{"formula": "CrW3O12", "sg": "P1", "xc": "r²SCAN", "VB1–VB2 splitting [eV]": 0.02}
{"formula": "Li3ScSe3", "sg": "R-3", "xc": "r²SCAN", "effective hole mass parallel to the ab plane [m_e]": 1.6, "hole effective mass along c [m_e]": 0.26}